DFT results

intermediate of the gas-phase reaction Al(CH3CH(CH3)O)(CH3)2 + HOSiH2OSiH2OH → Al(OSiH2OSiH2OH)(CH3CH(CH3)O)(CH3) + CH4, singlet, whose only reacting bonds are the old H-O and the new Al-O and the new H-C; path: direct proton transfer from the second OH; second reactant: a molecular model of a pair of neighbouring silanols; surface modeled: silica by r2SCAN-D4//ωB97X-D3(BJ) (remark: not checked against measurements) => enthalpy at 298 K relative to the separated reactants -241.8 kJ/mol